At the HSE03 level, HfTi3O8 (space group Immm) shows a computed widest gap near the Fermi level of 3.195 eV and a computed gap between filled and empty levels of 3.195 eV.
At the r2SCAN+D4 level, the ordered In0.8Al0.2P0.6Sb0.4 (0 1 0) surface (space group No. 160) (slab thickness = 6.4 Å) shows a computed band gap of 0.62 eV.